orthorhombic HInO2 (#31) was studied in SevenNet-0+D3(BJ) (machine-learned potential), where its formation energy equals -1.52 eV per atom.

Within PET-OMat-S (machine-learned potential), monoclinic Hf3ZrN4 (#12) is found to have a formation energy of -1.82 eV per atom.

Experiment gives CsCl (Pm-3m) a formation enthalpy of -433 kJ/mol (CsCl type, 298 K). α-CsCl was studied in TPSS (remark: doubtful: it includes the strain energy of another functional's geometry), where its formation energy equals -1.96 eV per atom.

Within r2SCAN+rVV10, orthorhombic ZrTi3O8 (#65) is found to have a formation energy of -3.44 eV per atom.

tetragonal Sr4Al2TaNbO12 (#139) was studied in WC (remark: doubtful: it includes the strain energy of another functional's geometry), where its formation energy equals -3.19 eV per atom.

Within PBE+D3, Zn2GeSiN4 (Pc) (remark: doubtful: it includes the strain energy of another functional's geometry) is found to have a formation energy of -0.52 eV per atom.

Within WC, bulk Janus 3R-MoSSe (remark: doubtful: it includes the strain energy of another functional's geometry) is found to have a formation energy of -0.84 eV per atom.

Within GGA-PBE, monoclinic Bi8O8Te3Se (#12) (remark: doubtful: it includes the strain energy of another functional's geometry) is found to have a formation energy of -0.88 eV per atom.